DFT results

## bare TiN(100) vs. a-SiO2, σ(OH) = 4.1 nm⁻², initial uptake of W(CO)6 with no inhibitor, precursor partial pressure 10 Pa
transition-state theory on r2SCAN+rVV10 (no better than guessing on published processes) results
remark: this method missed its lab check on sticking probabilities; first steps on ideal surfaces, not a film's selectivity; one patch of a glass that a learned potential made; the slab has a lower form; this approach missed its lab check on selectivity
log10 of the uptake rate on TiN(100) over that on SiO2 (150 °C): 12.5